With r²SCAN, we obtain for the (100) surface of Mg2Pd in I4/mcm (6.3 Å film) a computed electronic band gap of 0.00 eV.
Calculations on the point defect W_V in L10 VRh (site fraction 1/16) with HISS yield a density of states within about 0.4 eV of the Fermi energy of 0.688 states/eV per atom.
Calculations on Rh7 W1 in Fm-3m with r²SCAN yield a cell length a of 7.645 Å.
Calculations on Au1 Ca2 Pt1(010) in P21/m (4.4 Å thick film) with r²SCAN yield a workfunction of 3.08 eV.
With r2SCAN+D4, we obtain for Br6 Ca1 Cs1 In1(11-20) in P312 (7.2 Å thick film) a VBM depth below vacuum of 7.06 eV.
Calculations on the point defect v_Ga^{0} in B2 Ba1 Ga2 O7 in Cmcm (24-atom simulation cell) with r2SCAN+D3(BJ) yield a total spin magnetic moment of the cell of 3 μ_B and a largest atomic spin magnetic moment of 0.653 μ_B.
With r²SCAN, we obtain for the point defect I_Te (site 3 of 5) in Pb4 S1 Sn2 Te5 in P3m1 (site fraction 1/20) (remark: doubtful) a substitutional energy of 0.14 eV.
Calculations on As6 Ca3 Hf2 Y1(010) in C2/m (5.9 Å thick film) with r²SCAN yield a workfunction of 4.46 eV.